Simulation summary

C-site B (site 2 of 5) in tin carbide (SnC) (space group R3m) (doped with 20% boron) was studied in DFT (LDA) (remark: doubtful), where its total magnetization of the cell equals 0.249 μB and its maximum local spin moment equals 0.085 μB.